DFT results

Si: silicon with 2 Si removed, in charge state +1, structure 0b5662 | PBEsol | energy relative to the starting structure -1.20 eV
TiN: the TiN(001) surface with 1 C, 1 O and 2 H added, and 1 Ti removed, structure a44e29 | r2SCAN | energy relative to the starting structure -1.67 eV
GaAs: GaAs with 1 Te added and 3 As removed, in charge state −1, structure 4289bb | PBEsol | energy relative to the starting structure -0.34 eV
HfO2: polar orthorhombic HfO2 with 1 La and 1 Zr added, and 2 Hf and 1 O removed, in charge state −2, structure 7a9805 | PBEsol | energy relative to the starting structure -0.19 eV
SiO2: α-quartz with 1 O and 1 P added, and 1 Si removed, in charge state +1, structure b118a6 | r2SCAN | energy relative to the starting structure -0.30 eV
InSe: monolayer InSe with 3 S added and 1 Se removed, structure 93ef5d | PBEsol | energy relative to the starting structure 0.12 eV
ZrO2: monoclinic ZrO2 with 1 C and 2 Si added, and 2 Zr removed, structure 0b00db | PBEsol | energy relative to the starting structure -0.87 eV
MgO: MgO with 2 B and 1 H added, and 3 Mg removed, in charge state −2, structure eed5be | r2SCAN | energy relative to the starting structure -0.04 eV
In2O3: In2O3 with 1 N, 2 O and 1 H added, structure 1d8486 | r2SCAN | energy relative to the starting structure -0.18 eV
Al2O3: α-Al2O3 with 1 N added and 3 O removed, in charge state +1, structure ee518d | r2SCAN | energy relative to the starting structure -0.52 eV
AlN: AlN with 2 Ge added, and 2 Al and 1 N removed, in charge state +1, structure dce420 | r2SCAN | energy relative to the starting structure -1.22 eV
InAs: the InAs(110) surface with 1 O and 2 S added, structure 3218a6 | PBEsol | energy relative to the starting structure -0.01 eV
C: diamond with 1 N, 2 Si and 1 H added, and 4 C removed, in charge state −1, structure 010ef3 | PBEsol | energy relative to the starting structure 0.25 eV
MoS2: monolayer MoS2 with 3 Mo removed, structure ea8b5b | PBEsol | energy relative to the starting structure 5.14 eV
Ru: the Ru(0001) surface with 3 N and 3 H added, and 1 Ru removed, structure 028285 | PBEsol | energy relative to the starting structure -1.21 eV
SiC: 4H-SiC with 3 C, 1 P and 1 H added, and 1 Si removed, in charge state +1, structure adf8a2 | PBEsol | energy relative to the starting structure -0.26 eV